crystal & case & functional & remark & ⁶⁷Zn NQCC (C_Q) [MHz] & electric field gradient asymmetry parameter \\
\hline
InGaZnO$_{4}$ (amorphous, quench rate = 3 K/ps) & Zn atom (bonded to 4 O; 3.04 Å from the defect) at interstitial H (charge -1; as H on metal; nearest metals In at 1.8 Å, Ga at 2.7 Å, Zn at 2.9 Å, Ga at 2.9 Å and In at 2.9 Å) & r²SCAN & such values missed their lab check; a learned potential made the glass; usually not the lowest form at this charge; includes a lasting rearrangement of the glass & 21.2 & 0.66 \\